Calculated properties

| Compound | Symmetry | Case | experiment | Theory | Calculated direct gap Eg,dir [eV] |
|---|---|---|---|---|---|
| K2GaBO4 | F-43m, no. 216 | - | - | HSE | 5.186 |
| MgZnSe2 | P3m1 | +1.6% biaxial strain in the (0001) plane | - | GGA-PBEsol | 1.432 |
| ilmenite NaSbO3 | - | - | band gap = 3.6 eV (ilmenite) | HSE06@PBE | 4.700 |
| Hf3SiO8 | Immm | +1.6% uniaxial strain along [010] | - | HSE06@PBE | 4.648 |